| Crystal | Case | Method | Remark | Isotropic ²⁹Si hyperfine parameter A_iso [MHz] | ²⁹Si anisotropic hyperfine parameter b (with A∥ = a + 2b) [MHz] |
|---|---|---|---|---|---|
| Si | Nbᵢ, charge +1, spin 1, about C3v symmetry, nucleus: Si with 4 Si at 2.33 to 2.44 Å and 1 Nb at 2.49 Å, 2.49 Å from the atom with the most spin, mean of 3 alike | PBEsol on HSE06 geometries | sensitive to the k-mesh; the isotropic part lacks core polarization | -2.99 | 0.74 |